ZB AlN containing 25% magnesium and 8.33% tungsten (cation basis), zero stress, one Al₃₂Mg₁₂W₄N₄₈ special quasirandom structure (SQS) by r2SCAN+rVV10 -> effective coordination number of Al 3.8, mean bond distance of Al to its bonded neighbours 1.893 Å, effective coordination number of Mg 3.8, mean bond distance of Mg to its bonded neighbours 2.045 Å, effective coordination number of W 4.0, mean bond distance of W to its bonded neighbours 1.869 Å